First-principles data

TASK gives oxygen vacancy near the HfO₂/GaAs(110) interface (0.0 Å into the GaAs from interface 1, the upper (110) face of GaAs against HfO2, at a site bonded to 1 Ga + 1 Hf) (remark: one site in one model; one charge is only metastable; the same calculation in HSE06 missed its lab check) a Fermi level position above the GaAs VBM where the stable charge state changes between +2 and +1 of -0.11 eV, a Fermi level position above the GaAs VBM where the stable charge state changes between +2 and 0 of -0.17 eV and a Fermi level position above the GaAs VBM where the stable charge state changes between +1 and 0 of -0.22 eV.